First-principles data

SCAN+rVV10 predicts that the niobium titanium ruthenium carbide NbTiRuC (P-6m2) has a calculated band gap of 0.00 eV.
TASK predicts that Ga2AlB2P5 (R3m) has an electron effective mass of 0.38 m_0.
r2SCAN+rVV10 predicts that the palladium oxide Pd3O4 (Cmmm) has a DOS within ~0.4 eV of EF of 0.455 states/eV per atom.
r2SCAN+SOC predicts that intermetallic RbZn5 (P6/mmm) has a calculated band gap of 0.00 eV.